Simulation summary

When diffusion of the pair of substitutional Sn and a vacancy on Al sites along the Σ5 (310)[001] symmetric tilt grain boundary in CsCl-type IrAl is calculated with RPBE (remark: not checked against measurements), the defect formation energy at the boundary minus that of the same defect in bulk IrAl is -1.58 eV.